DFT-PBEsol predicts that BaScSe2 (#166) has a direction-averaged ρλ of 18.28 10⁻¹⁶ Ω m², a basal-plane ρλ of 17.54 10⁻¹⁶ Ω m², a Hill-averaged Poisson ratio of 0.259, a polycrystalline longitudinal sound velocity of 4.445 km s⁻¹, an aggregate shear-wave velocity V_S of 2.536 km s⁻¹ and a Debye temperature (elastic) of 284.4 K. DFT-PBEsol predicts that MgY2Sc (#123) (remark: doubtful: it relaxed to a cell whose proportions differ from the given one's by over 8%) has a direction-averaged ρλ of 15.17 10⁻¹⁶ Ω m², a basal-plane ρλ of 14.68 10⁻¹⁶ Ω m², a ρλ product along [001] of 16.25 10⁻¹⁶ Ω m², a Hill-averaged Poisson ratio of 0.316, a polycrystalline longitudinal sound velocity of 4.238 km s⁻¹ and an aggregate shear-wave velocity V_S of 2.199 km s⁻¹. DFT-PBEsol gives YNiSi (#187) a direction-averaged ρλ of 9.816 10⁻¹⁶ Ω m², a basal-plane ρλ of 12.29 10⁻¹⁶ Ω m², a ρλ product along [001] of 7.001 10⁻¹⁶ Ω m², a Hill-averaged Poisson ratio of 0.313, a polycrystalline longitudinal sound velocity of 5.535 km s⁻¹ and an aggregate shear-wave velocity V_S of 2.889 km s⁻¹. DFT-PBEsol gives ScPtPdZn (#119) a direction-averaged ρλ of 13.47 10⁻¹⁶ Ω m², a basal-plane ρλ of 31.12 10⁻¹⁶ Ω m², a ρλ product along [001] of 6.311 10⁻¹⁶ Ω m², a Hill-averaged Poisson ratio of 0.339, a polycrystalline longitudinal sound velocity of 4.613 km s⁻¹ and an aggregate shear-wave velocity V_S of 2.279 km s⁻¹.